First-principles data

Task: estimate the r2SCAN meta-GGA result for Cs2Ru(NO)(C2O4)Cl3 (space group P-1).
Answer: elastic constant C45 0.8 GPa, elastic constant C46 0.8 GPa and elastic constant C56 1.2 GPa